DFT results

With optB88-vdW, we obtain for BaHBrCl [Pm] a volume of 27.6 Å³ per atom. With AM05, we obtain for Li2PtIn [F-43m] a volume of 15.5 Å³ per atom. Calculations on PdAl2Se4 [I-42m] with GGA-PBEsol yield a volume of 22.9 Å³ per atom. With r²SCAN, we obtain for Ba3SSe2 [Immm] a volume of 35.5 Å³ per atom. Calculations on Mg2Ge [P4/nmm] with LAK yield a volume of 20.5 Å³ per atom. Calculations on HfTaW4 [Cmmm] with TM yield a volume of 16.8 Å³ per atom. Calculations on ZrNiCuAl [P-6m2] with vdW-DF3-opt1 yield a volume of 14.7 Å³ per atom. With HSE06, we obtain for Si5C3Ge2 [I-4m2] (-0.8% biaxial strain in the (001) plane) a volume of 13.8 Å³ per atom. Calculations on ScHf4Cu [P4/mmm] with rVV10 yield a volume of 21.1 Å³ per atom. With r²SCAN, we obtain for Sc3Hf2ZrP6 [C2/m] a volume of 18.4 Å³ per atom. With vdW-DF-C09, we obtain for HfS2 [R-3m] (-1% uniaxial strain along [0001]) a volume of 21.7 Å³ per atom. With SCAN, we obtain for ZrNi2Al [P6_3/mmc] a volume of 14.3 Å³ per atom.